DFT results

LAK run on Al3CeNiPd in P63/mmc, hexagonal (remark: doubtful: it includes the strain energy of another functional's geometry) finished: formation energy per atom = -0.7 eV atom⁻¹
DFT (PBEsol) run on ZrPt3Si4 in Pm finished: formation energy per atom = -0.6 eV atom⁻¹
DFT-LDA run on Cd3Se3SnTe in P4mm, tetragonal finished: formation energy per atom = -0.4 eV atom⁻¹
PET-OMat-S (machine-learned potential) run on N3TiZr2 in C2/m, monoclinic, C2/m ordered phase, 44% dissimilar pairs finished: formation energy per atom = -1.8 eV atom⁻¹
revPBE run on MgZnGe2O6 in R3 (remark: doubtful: it includes the strain energy of another functional's geometry) finished: formation energy per atom = -1.6 eV atom⁻¹
DFT (PBE) run on InAl2AsBi2 in Cm finished: formation energy per atom = -0.1 eV atom⁻¹
DFT (PBE) run on ZrTi3Si4 in Pm (remark: doubtful: it includes the strain energy of another functional's geometry) finished: formation energy per atom = -0.8 eV atom⁻¹
DFT (PBE) run on HgTe in P63/mmc, hexagonal finished: formation energy per atom = 0.0 eV atom⁻¹; vs measured: HgTe (cubic, F-43m): formation enthalpy = -32.2 kJ/mol (298 K)
PET-OMat-S (machine-learned potential) run on CaCd2 in I4/mmm, tetragonal (remark: doubtful: it relaxed to a cell whose proportions differ from the given one's by over 8%) finished: formation energy per atom = -0.3 eV atom⁻¹
DFT (PBEsol) run on GaIn2Lu in P4/mmm, tetragonal finished: formation energy per atom = -0.4 eV atom⁻¹
r2SCAN meta-GGA run on Cd3HgSe5Zn in Cc, monoclinic finished: formation energy per atom = -0.7 eV atom⁻¹
DFT (PBE) run on BiCsLa in I4/mmm, tetragonal finished: formation energy per atom = -0.6 eV atom⁻¹
DFT (PBE) run on AsB4Ga2N5 in Cm, monoclinic (remark: doubtful: it includes the strain energy of another functional's geometry) finished: formation energy per atom = -0.6 eV atom⁻¹
r2SCAN meta-GGA run on HfPdSiW in Pmmm, orthorhombic finished: formation energy per atom = -0.3 eV atom⁻¹
PET-OMat-S (machine-learned potential) run on BrLi4N in P-43m, cubic finished: formation energy per atom = -0.6 eV atom⁻¹
revPBE run on AlGaIn2Sb4 in Cm, monoclinic (remark: doubtful: it includes the strain energy of another functional's geometry) finished: formation energy per atom = -0.1 eV atom⁻¹
DFT-LDA run on CuMoP2S6 in C2, monoclinic finished: formation energy per atom = -0.4 eV atom⁻¹
PET-OMat-S (machine-learned potential) run on As2CaHg2 in I4/mmm, tetragonal finished: formation energy per atom = -0.3 eV atom⁻¹
MACE-MPA-0 (machine-learned potential) run on AlAs3B2 in P-6m2, hexagonal (remark: doubtful: it includes the strain energy of another functional's geometry) finished: formation energy per atom = 0.3 eV atom⁻¹
DFT (PBEsol) run on L11 PtAg in R-3m (remark: doubtful: it includes the strain energy of another functional's geometry) finished: formation energy per atom = 0.0 eV atom⁻¹
DFT (PBE) run on As2N2Nb3Ta in Pmm2, orthorhombic (remark: doubtful: it includes the strain energy of another functional's geometry) finished: formation energy per atom = -0.6 eV atom⁻¹
r2SCAN meta-GGA run on Cl12Cs3In2Li2Rb in R3m, rhombohedral finished: formation energy per atom = -1.9 eV atom⁻¹
PET-MAD-S 1.6+D3(BJ) (machine-learned potential) run on AlB2Ga3N6 in Cm, monoclinic finished: formation energy per atom = -0.5 eV atom⁻¹
DFT (PBEsol) run on HfWO5 in Pmn21 finished: formation energy per atom = -2.6 eV atom⁻¹
DFT (PBE) run on Co21Ge6In2 in Fm-3m, cubic finished: formation energy per atom = 0.2 eV atom⁻¹
revPBE run on CSi9 in I-4, tetragonal (remark: doubtful: it includes the strain energy of another functional's geometry) finished: formation energy per atom = 0.1 eV atom⁻¹
DFT (PBE) run on InS4Sb in Cmmm, orthorhombic finished: formation energy per atom = -0.1 eV atom⁻¹
DFT (PBE) run on RuCuNi in P3m1 finished: formation energy per atom = 0.2 eV atom⁻¹
MACE-MPA-0 (machine-learned potential) run on MgS3Zn2 in P3m1, trigonal finished: formation energy per atom = -1.0 eV atom⁻¹
RPBE run on ordered W0.5Mo0.5O3 in P4cc, tetragonal (remark: doubtful: it includes the strain energy of another functional's geometry) finished: formation energy per atom = -1.9 eV atom⁻¹
PET-OMat-S (machine-learned potential) run on ordered In0.375Al0.625N in Cm, monoclinic finished: formation energy per atom = -0.8 eV atom⁻¹
SevenNet-0 (machine-learned potential) run on cubic perovskite LaScO3 in Pm-3m finished: formation energy per atom = -3.4 eV atom⁻¹